Formula  Case  Method  Remark  Result
acac/Rh(211)  1.78 nm² cell, acac: acetylacetonate  optB88-vdW//rev-vdW-DF2  not checked against measurements; a forced packing, past saturation  mean formation energy per adsorbate (4.5 per nm², against CH4(g), H2O(g) and H2(g)) 4.69 eV
gas-phase dissociative electron attachment e⁻ + Ga(allyl)Me → Ga(allyl) + CH3⁻  -  B2GP-PLYP-D3(BJ)//ωB97X-D3(BJ)  not checked against measurements  thermochemical threshold energy at 0 K 1.19 eV
first intermediate in the aqueous cleavage of the Si-Si bond of SiH2(OH)-SiH(SiH3)2 (a cluster model of silicon) by F⁻  3 further explicit waters, etchant at 1 mol/L, associative path; at this point: adduct  B3LYP-D4/C-PCM  -  Si-Si distance (bond to the leaving group) 2.365 Å; Si-F distance (new bond) 1.794 Å; angle between the new bond and the bond to the leaving group 88 degrees
unpassivated clean InAs(110) surface  reaction Ga(CH3)3(g) → Ga(CH3)2* + CH3* (dissociative adsorption; Ga(CH3)2 goes to the As atom and CH3 to the In atom) at two bonded surface atoms (bare In and bare As), 1.57 nm² slab cell  r2SCAN+rVV10  -  Bader charge of the reacting As atom at the transition state -0.93 e; Bader charge of the reacting In atom at the transition state 0.90 e; Bader charge of the reacting Ga atom at the transition state 1.21 e; Bader charge of the reacting C atom at the transition state -0.48 e